How well do first-principles methods describe Chevrel-phase Mo6InSe8 (R-3)?

Band gap. In the lab it is 0 eV (Mo6PbS8 type, a metal, no gap). Calculations give 0.00 eV with GFN1-xTB (tight binding), 0.00 eV with DFT-PBE and 0.00 eV with DFT-PBEsol.